At the DFT-r2SCAN level, an O atom (bonded to 1 In, 1 Ga and 2 Zn; 2.44 Å from the defect) at an O vacancy holding two H (charge 0; as two H on metals; the missing O was bonded to 3 In and 1 Zn; nearest metals In at 2.0 Å, In at 2.1 Å, Zn at 2.5 Å, In at 2.6 Å and Zn at 3.2 Å) in amorphous In-Ga-Zn oxide (In:Ga:Zn = 2:1:3) (remark: not checked against measurements; a learned potential made the glass; with the core hole its sign may differ) shows an O 1s binding energy shift in the initial-state approximation, relative to the O mean in the pristine film of 0.13 eV and an O 1s binding energy shift without final-state effects, relative to the same atom in the absence of the defect of 0.32 eV.
According to r²SCAN + Landauer transport, Co in fcc Rh (at the Σ3 (111)[1-10] coherent twin STGB) (sitting substitutionally on Rh positions, solute excess counted as 3.2 solute atoms per nm²) (remark: this method missed its lab check on pure metals' clean boundaries; what a magnetic solute adds depends strongly on the functional; may not be converged) has a spin-up specific resistance of 0.467 fΩ m² and a specific resistance of the spin-down channel of 0.363 fΩ m².
At the DFT-r2SCAN level, a suspended (10-11)-oriented film, 0.41 nm in thickness, of VSi2 (vanadium disilicide) [P6222, #180] (9-layer slab, Si-terminated on both sides, outermost Si–Si interlayer spacing 0.60 Å before relaxation) (remark: magnetic here, unlike the bulk, perhaps spuriously) shows a highest atom-resolved magnetic moment of 1.36 Bohr magnetons, a minimum local magnetic moment (negative if antiparallel to the largest) of -0.03 Bohr magnetons and a signed sum of atomic magnetic moments in the 11-atom cell of 1.66 Bohr magnetons.
At the rev-vdW-DF2 level, CCHCHCHCHC* → CCHCHCHCC* + H* on Ir(111) already carrying 3.9 × 10¹⁴ N adatoms/cm² (A = 1.03 nm²) (remark: not checked against measurements; the layer rearranges into a higher form than its reference, and a lower one may exist) shows a reaction energy at infinite separation of the adsorbed species of 0.49 eV.
According to transition-state theory on r²SCAN+rVV10, the isolated Pd adatom on Re(0001) at an A step (square microfacet) (remark: this method missed its lab check on barriers) has an edge-diffusion jump rate per path along the base of the step at 25 °C of 0.13 s⁻¹, an edge-diffusion jump rate per path along the base of the step at 100 °C of 65 s⁻¹, an edge-diffusion jump rate per path along the base of the step at 250 °C of 81000 s⁻¹ and an edge-diffusion jump rate per path along the base of the step at 400 °C of 4.2e+06 s⁻¹.
According to DFT-PBEsol, the band of the O-H stretch of hydrogen-bonded OH bonded to Si (the lower in wavenumber of 2 such; one mode per cell) at the reacting site after the step Hf-O-H* + AlMe3 → Hf-O-AlMe2* + CH4 (earlier: HfCl4 binds at O-H and loses Cl as HCl, then H2O replaces the grafted group's Cl with OH, releasing HCl (three times)) on α-cristobalite SiO2(101) surface with 4.9 single silanol groups per nm² (simulation cell of 1.6 nm²) (remark: the product may have lower forms) has a mean bond distance of the stretching bonds of 1.044 Å.
According to DFT-r2SCAN, an O atom (bonded to 3 In and 1 Zn; 3.71 Å from the defect) at an O vacancy (charge +2; the missing O was bonded to 1 In and 2 Zn; nearest metals Zn at 2.0 Å, Zn at 2.1 Å, In at 2.3 Å, Zn at 3.2 Å and In at 3.6 Å) in indium zinc oxide (amorphous, 5 In per 1 Zn) (remark: not checked against measurements; a learned potential made the glass; without the cell's charged background, about 0.2 eV higher per unit of positive charge; with the core hole its sign may differ) has an O 1s binding energy shift in the initial-state approximation, relative to the O mean in the pristine film of 0.34 eV and an O 1s binding energy shift without final-state effects, relative to the same atom in the absence of the defect of 0.32 eV.
According to DFT-r2SCAN, a Mn-for-Ga substitution next to a S-for-N substitution in wurtzite gallium(III) nitride [P63mc, #186] (ground-state structure at each charge state q) (remark: the pair may not be bound; not checked against measurements) has an Ω_rel for q = +2 with EF at the valence-band maximum of 12.5 Å³, a charge-state +2 relaxation volume, Fermi level pinned to the conduction band edge of 23.9 Å³, a dΔE_f/dε for (001) in-plane biaxial strain (positive in tension), q = +2, εF = 0 at the VBM of -346 meV/%, a minimum ∂E_form/∂ε over orientations, uniaxial tension along [100] with lateral relaxation, charge state +2, Fermi level at Ev of -139 meV/% and a strain coefficient of the formation energy (tension positive) for uniaxial loading along [100] with free lateral relaxation, most positive over orientations, charge +2, Fermi level at EV of -74 meV/%.
At the DFT-HSE06 level, W on Ga's site in InGaZnO4 [P2/m] (Ga and Zn ordered in rows, charge +1, spin 1, about Cs symmetry, nucleus: O with 1 W at 2.03 Å and 3 In at 2.21 to 2.26 Å, 2.03 Å from the atom with the most spin) shows an isotropic ¹⁷O HFCC of 0.46 MHz, an A_dip(¹⁷O) (A∥ = A_iso + 2A_dip) of 3.11 MHz, a quadrupolar coupling constant χ of oxygen-17 of -0.94 MHz, a quadrupole asymmetry parameter of 0.30, a Voronoi spin population of the atom of 0.099 electrons and a spin-up minus spin-down p occupation in the atom's PAW sphere of 0.030 electrons.
At the r²SCAN + T-matrix and Boltzmann transport level, interstitial B in zinc-blende InAs [F-43m] (charge +1, no free-carrier scattering, 1e20 defects/cm³) (remark: this method missed its lab check on dopants that give free carriers; the defect's scattering is probably a little low; the host's gap nearly or wholly closes in this functional) shows a ⟨τph-def⁻¹⟩ at 0.5 THz (IFC perturbation only) of 0.30 ns⁻¹, a ⟨τph-def⁻¹⟩ at 1 THz (IFC perturbation only) of 55 ns⁻¹, a ⟨τph-def⁻¹⟩ at 1.5 THz (IFC perturbation only) of 48 ns⁻¹ and a ⟨τph-def⁻¹⟩ at 2 THz (IFC perturbation only) of 44 ns⁻¹.
At the DFT-r2SCAN level, Si-site Ta impurity at the basal 30° Shockley partial dislocation with C core in SiC (silicon carbide) [P63mc, #186] (4H polytype, Burgers vector 1/3⟨1-100⟩, line along ⟨11-20⟩, glide plane (0001), core structure: glide set, with its core atoms paired along the line, one defect per 12.3 Å of line) shows a shortest interatomic distance to Ta at the core in charge state +1 of 1.98 Å, a Löwdin charge on Ta at the dislocation core in charge state +1 of 1.27 e, a distance from the dislocation core center to the most stable site, q = +1 of 2.7 Å and a ΔV/V (Voronoi) of its most favorable site in the clean core (q = +1) of 4.2 %.
At the DFT-PBEsol level, polar orthorhombic (Pca21) ZrO2 with Al on 6.25% of the cation sites and Ta on 6.25% of the cation sites ((001) film at -2% biaxial strain, one quasi-random Zr28Al2Ta2O64 cell, lowest unconstrained path found for polarization reversal in 32 formula units) (remark: not checked against measurements) shows an activation barrier for ferroelectric switching of 25.8 meV per formula unit.
According to DFT-HSE06, a Ca-for-Al substitution next to a Zn-for-Al substitution in wurtzite aluminum nitride [P63mc, #186] (charge -1, spin 1/2, about Cs symmetry, nucleus: Ca with 5 N at 2.18 to 2.89 Å, part of the defect, 2.19 Å from the atom with the most spin) has a ⁴³Ca nuclear quadrupole coupling constant of -2.58 MHz, a quadrupole asymmetry parameter of 0.83, a Voronoi spin population of the atom of 0.043 electrons, a PAW-sphere s spin population of the atom of 0.005 electrons, a spin-up minus spin-down p occupation in the atom's PAW sphere of 0.012 electrons and a d contribution to the site's PAW-sphere spin magnetisation of 0.029 electrons.
At the r²SCAN+rVV10 level, the etch step (*Si)2SiCl2 + Br(g) → (*Si)SiBrCl2 + *Si• (Br• breaking the Si-Si back bond; once the site has reacted with 1 Cl2) on Cl-terminated Si(100)-(2×1), one Cl per dimer atom (cell area 1.18 nm²) (remark: not checked against measurements; includes the strain of a crowded layer; the path was followed in a higher electronic state; without the halogen atom's spin-orbit coupling) shows a reaction energy referenced to the separated reactants of -1.93 eV.
At the DFT-PBEsol level, adsorbed atomic F on the (111) surface of Al [Fm-3m] (unreconstructed, with the B step (close-packed, with a triangular microfacet), on the vicinal (332) surface with terraces 13.1 Å wide, one F per 8.5 Å of step, with F at the step, bonded to 2 Al of the step's edge) (remark: not checked against measurements) shows a relative energy ΔE with respect to the most favorable terrace site of -0.29 eV.
At the TASK on r²SCAN geometries level, rutile GeO2 (P42/mnm) doped with Nb on 4.17% of the Ge sites (1.5×10²¹ cm⁻³) (periodic dopants in the neutral charge state, lattice vectors of the r2SCAN-relaxed undoped host, spin-orbit effects omitted) (remark: not checked against measurements) shows a theoretical mean position of the majority-spin Nb d level in the band gap with respect to the valence band top of 2.75 eV, a theoretical bottom edge of the Nb d level (majority spin) in the gap relative to the VBM of 2.74 eV, a theoretical E_top of the majority-spin Nb d gap level − E_VBM of 2.76 eV, a filling of the majority-spin niobium d level in the gap of 100 % and a share on Nb of the majority-spin Nb d level in the gap of 80 %.
At the DFT-PBEsol level, the band of the O-H stretch of hydrogen-bonded OH bonded to two Hf (the higher in wavenumber of 2 such; one mode per cell) at the reacting site after the step O-H* + O-Hf(OH)3* → (O)2Hf(OH)2* + H2O (earlier: HfCl4 binds at O-H and loses Cl as HCl, then H2O replaces the grafted group's Cl with OH, releasing HCl (three times)) on hydroxylated m-HfO2(-111) surface (OH coverage: 2.3 nm⁻² terminal, 2.3 nm⁻² bridging) (simulation cell of 1.3 nm²) (remark: such values missed their lab check in r2SCAN+rVV10; the product may have lower forms) shows a band position (harmonic approximation) of 3237 cm⁻¹.
According to r²SCAN+rVV10, the reaction O-H* + YCp3 → O-Y(C5H5)2* + CpH (first ligand exchange) on hydroxylated cubic bixbyite Y2O3(111) with 3.1 bridging OH groups per nm² (surface supercell of 1.94 nm²) has a zero-point vibrational energy (ZPVE) correction to the barrier height, measured from the adsorbed state of -0.13 eV, a zero-point correction to ETS, with the separated reactants as the zero of energy of -0.13 eV, a ΔE_ZPE of adsorption, prior to reaction of 0.00 eV and a zero-point correction to ΔE_rxn, from the separated reactants to the separated products of -0.05 eV.
According to DFT-HSE06, monoclinic (P21/c) ZrO2 with Al on 12.5% of the cation sites and compensating vacancies on 3.12% of the O sites, with the dopants filling adjacent cation planes in turn, normal to the polar phase's c axis (stress-free, Zr28Al4O62 cell) (remark: not checked against measurements; the monoclinic phase is strongly distorted) has an ε∞ (mean) of 4.29.
At the BEEF-vdW + harmonic transition-state theory on rescaled rev-vdW-DF2 geometries and vibrations level, inward diffusion of F at the Ni/Si-terminated NiSi(111) surface (axes b < a < c, the most weakly bound atom of an adsorbed layer of 5.2 F atoms/nm² (4 per cell), with the others left on the surface, from its most stable site up to 2.15 Å deep to that 2.15 to 4.3 Å deep) (remark: not checked against measurements; metastable, as a structure with another adatom moved lies lower) shows a rate constant at 200 °C expressed as log₁₀(k/s⁻¹) of 7.6, a rate constant at 300 °C expressed as log₁₀(k/s⁻¹) of 8.5 and a rate constant at 400 °C expressed as log₁₀(k/s⁻¹) of 9.1.
At the RPBE//r²SCAN+rVV10 level, the reaction NH2(g) + H* → NH3(g) (abstraction by a radical) at a surface N atom on H-terminated InN(000-1) (H on 3 of every 4 surface atoms, 1.30 nm² slab cell) (remark: not checked against measurements) shows an E_ads before reaction (negative = bound) of -0.24 eV, a reaction energy from separated reactants to separated products of -0.23 eV, a reaction energy to the adsorbed product state, referenced to the separated reactants, before desorption of -0.33 eV and an energy required to desorb the gaseous product of 0.10 eV.
At the PBE0-D3(BJ)//ωB97X-D3(BJ) level, the gas-phase dissociative electron attachment e⁻ + TaO(OH)(OtBu)2 → TaO(OH)(OtBu) + OtBu⁻ (remark: not checked against measurements) shows a thermochemical threshold at 0 K of 3.37 eV.
At the RPBE level, an ordered alloy with Sn substituting for 1 of 8 In atoms in InP (indium(III) phosphide) [F-43m, #216] (cell formula In7SnP8, SG F-43m, charge 0, shear plane (111), shear direction [11-2], other σij = 0) (remark: not checked against measurements; another distortion may set in much earlier; earlier instabilities weren't tested) shows an ideal shear strength τ_max (first peak of true stress vs. strain) of 3.41 GPa, a critical engineering shear strain at the stress peak of 45.5 % and an ideal shear strength change (τ_alloy − τ_host)/τ_host of -22.7 %.
According to RPBE//r²SCAN+rVV10, the reaction Zr* + 4 F* + 3 CF3COOH(g) → ZrF(CF3COO)3(g) + 3 HF(g) at the added Zr atom (originally bonded to 6 F) on β-ZrF4(100) + 1 ZrF4 unit (cell area 1.54 nm²) (remark: r2SCAN+rVV10 missed its lab check on which materials etch) has an overall energy of reaction per atom etched of 1.12 eV.